{"formula": "ZrHf3C2S2", "sg": "P-6m2", "case": "P-6m2 atomic arrangement with 20% mixed pairs", "xc": "PET-OMat-S (machine-learned potential)", "bulk modulus [GPa]": 162}
{"formula": "AlCsTe2", "sg": "C2/c", "xc": "SevenNet-l3i5 (machine-learned potential)", "volume [Å³/atom]": 44.1}
{"formula": "Pd4La2Si4ON", "sg": "P4/mmm", "xc": "GGA-PBEsol", "volume [Å³/atom]": 16.2}
{"formula": "H8NC3Cl", "sg": "P2_1/c", "case": "ε = +2.4% along [010], all other strain components zero", "xc": "HSE06 hybrid DFT", "calculated smallest direct gap [eV]": 7.061, "hole mass (harmonic mean over directions) [m_e]": 3.394}
{"formula": "TiZr3Se8", "sg": "Immm", "xc": "HSE06 hybrid DFT", "density [g/cm³]": 5.173, "mean distance to the nearest neighbour [Å]": 2.577, "lattice constant a [Å]": 8.988, "lattice constant b [Å]": 9.039, "lattice constant c [Å]": 15.07}
{"formula": "PbLiTeF", "sg": "P4/nmm", "xc": "GGA-PBEsol", "formation energy [eV/atom]": -1.32}
{"formula": "PdRbCsGe2", "sg": "P-6m2", "xc": "HISS+SOC", "mean electron effective mass [m_e]": 0.37}
{"formula": "Al2RuSr", "sg": "Cmcm", "xc": "MACE-MPA-0 (machine-learned potential)", "formation energy [eV/atom]": -0.37}
{"formula": "Na2K2PoSe", "sg": "P4/nmm", "xc": "HSE06 hybrid DFT", "calculated smallest direct gap [eV]": 2.047, "hole mass (harmonic mean over directions) [m_e]": 0.678}
{"formula": "ZnAu4Zr2Y", "sg": "R-3m", "case": "fixed YZr2Rh4Zn cell", "xc": "TM", "calculated band gap [eV]": 0.00}
{"formula": "Hf2Ti2PdCu", "sg": "Cmmm", "case": "-2.4% biaxial strain in the (001) plane", "xc": "CHGNet 0.3.0 (machine-learned potential)", "remark": "doubtful: it relaxed to a cell whose proportions differ from the given one's by over 8%", "energy relative to the unstrained cell [meV/atom]": 4.168, "mean in-plane stress, positive in tension [GPa]": -1.756}
{"formula": "W5SiN6", "sg": "P3m1", "xc": "r2SCAN meta-GGA", "density of states within about 0.4 eV of the Fermi level [states/eV per atom]": 0.481, "shear modulus (Hill average) [GPa]": 80.30, "Young's modulus (Hill average) [GPa]": 221.8, "elastic constant C11 [GPa]": 393.4, "elastic constant C12 [GPa]": 268.9, "elastic constant C13 [GPa]": 223.5}